Compound; Space group; Case; Theory; Remark; Result
rhombohedral In2Cu2Mg3; R-3m, No. 166; -; r2SCAN meta-GGA; -; "average DOS within approximately ±0.2 eV of the Fermi level 0.268 states/eV per atom; Voigt–Reuss–Hill shear modulus 24.77 GPa; polycrystalline Young's modulus (Hill) 65.46 GPa; stiffness matrix element C11 120.3 GPa; stiffness matrix element C12 71.57 GPa; stiffness matrix element C13 28.36 GPa"
tetragonal HgPd2Sc3; P4/mmm, No. 123; -; DFT (PBEsol); -; "average DOS within approximately ±0.2 eV of the Fermi level 0.756 states/eV per atom; Voigt–Reuss–Hill shear modulus 38.90 GPa; polycrystalline Young's modulus (Hill) 104.1 GPa; stiffness matrix element C11 146.0 GPa; stiffness matrix element C12 79.87 GPa; stiffness matrix element C13 93.70 GPa"
SrAg2Pb2; P4/nmm; -; HSEsol; doubtful; average DOS within approximately ±0.2 eV of the Fermi level 0.465 states/eV per atom
tetragonal SnFe7; I4/mmm, No. 139; -; HSE06 hybrid DFT; -; "average DOS within approximately ±0.2 eV of the Fermi level 0.387 states/eV per atom; spin polarization ratio near the Fermi energy -41.39 %; maximum spin magnetic moment on a single atom 2.947 μ_B"
orthorhombic AuCaGe2; Cmcm, No. 63; -; TASK; -; average DOS within approximately ±0.2 eV of the Fermi level 0.231 states/eV per atom
tetragonal TaTi5Sb2; P-4m2, No. 115; -2% uniaxial strain along [001]; v2-sregTM; doubtful: the average over energy may be far from the value at the Fermi level itself, and can even change the other way; average DOS within approximately ±0.2 eV of the Fermi level 1.534 states/eV per atom
antiperovskite Sc3InN; Pm-3m; at 3 GPa; WC; -; average DOS within approximately ±0.2 eV of the Fermi level 0.450 states/eV per atom
Pd5CuCd4; P4/mmm; +4.5% uniaxial strain along [110], other dimensions held; DFT (PBEsol); -; "average DOS within approximately ±0.2 eV of the Fermi level 0.285 states/eV per atom; elastic strain energy 19.25 meV per atom; tension-positive uniaxial stress 8.264 GPa"
LuCo; R-3m; -; r2SCAN meta-GGA; -; "average DOS within approximately ±0.2 eV of the Fermi level 0.909 states/eV per atom; mean Fermi speed 3.846 10⁵ m/s; spin polarization ratio near the Fermi energy -40.15 %; maximum spin magnetic moment on a single atom 1.430 μ_B; relative energy vs. the Cmcm polymorph 385.1 meV per atom"
Y4Ir3Au; P4/mmm; +2% uniaxial strain along [100]; DFT (PBEsol); doubtful; average DOS within approximately ±0.2 eV of the Fermi level 0.464 states/eV per atom
tetragonal AgNi3Al4; P-4m2, No. 115; +1.6% uniaxial strain along [001]; r2SCAN meta-GGA; -; "average DOS within approximately ±0.2 eV of the Fermi level 0.318 states/eV per atom; elastic strain energy 1.679 meV per atom; tension-positive uniaxial stress 2.566 GPa"
simple hexagonal Sn; -; -; HSE06 hybrid DFT; -; "average DOS within approximately ±0.2 eV of the Fermi level 0.436 states/eV per atom; mean Fermi speed 15.73 10⁵ m/s"
rhombohedral MoTi2ZrN4; R3m, No. 160; -1.5% biaxial strain in the (0001) plane; DFT (PBEsol); doubtful: the average over energy may be far from the value at the Fermi level itself, and can even change the other way; average DOS within approximately ±0.2 eV of the Fermi level 0.437 states/eV per atom
tetragonal Al4Cu3Co; P4/mmm, No. 123; -; N12; -; "average DOS within approximately ±0.2 eV of the Fermi level 0.317 states/eV per atom; spin polarization ratio near the Fermi energy -18.18 %; maximum spin magnetic moment on a single atom 0.411 μ_B"
monoclinic Ni3Fe7; C2/m, No. 12; +1% uniaxial strain along [001]; DFT (PBEsol); -; "average DOS within approximately ±0.2 eV of the Fermi level 1.170 states/eV per atom; spin polarization ratio near the Fermi energy -12.95 %; maximum spin magnetic moment on a single atom 2.372 μ_B; elastic strain energy 0.258 meV per atom; tension-positive uniaxial stress 1.185 GPa"
tetragonal Ti2O; P4_2/mnm, No. 136; -; HSE06 hybrid DFT; -; average DOS within approximately ±0.2 eV of the Fermi level 0.424 states/eV per atom
rammelsbergite (NiAs2); -; +2.25% biaxial strain in the (001) plane; optB88-vdW; -; average DOS within approximately ±0.2 eV of the Fermi level 0.420 states/eV per atom
rhombohedral CoTlF6; R-3, No. 148; -; PBEsol+SOC; doubtful: the average over energy may be far from the value at the Fermi level itself, and can even change the other way; average DOS within approximately ±0.2 eV of the Fermi level 0.709 states/eV per atom
tetragonal InRh6Ir; P4/mmm, No. 123; +3% uniaxial strain along [001], other dimensions held; DFT (PBEsol); -; "average DOS within approximately ±0.2 eV of the Fermi level 0.934 states/eV per atom; elastic strain energy 13.67 meV per atom; tension-positive uniaxial stress 10.17 GPa"
rocksalt ErP; -; +2.4% biaxial strain in the (110) plane; DFT (PBEsol); "not the ground state; doubtful"; "average DOS within approximately ±0.2 eV of the Fermi level 2.954 states/eV per atom; mean Fermi speed 0.813 10⁵ m/s; elastic strain energy -22.98 meV per atom"
Sc3Cu; Pm-3m; -; DFT-LDA; doubtful: the average over energy may be far from the value at the Fermi level itself, and can even change the other way; average DOS within approximately ±0.2 eV of the Fermi level 1.843 states/eV per atom
Rh4CuAl5; P4/mmm; +2.4% biaxial strain in the (001) plane; LAK; doubtful; average DOS within approximately ±0.2 eV of the Fermi level 0.299 states/eV per atom
cubic CdPd3; Pm-3m, No. 221; on the lattice of Pd3In; LAK; -; average DOS within approximately ±0.2 eV of the Fermi level 0.957 states/eV per atom
A15 Ti3Ir; Pm-3n; -1% uniaxial strain along [001]; BLYP; -; average DOS within approximately ±0.2 eV of the Fermi level 1.444 states/eV per atom